hydroxylated m-HfO₂(1̄11) slab carrying 2.3 terminal OH, 2.3 bridging OH and 2.3 H₂O per square nanometre, reaction O-H* + MoO2Cl2 → O-MoO2Cl* + HCl (first ligand exchange), periodic cell with a 1.31 nm² cross section; r2SCAN+rVV10 (remark: other bonds change too); length of the newly formed Mo–O bond in the product: 1.80 Å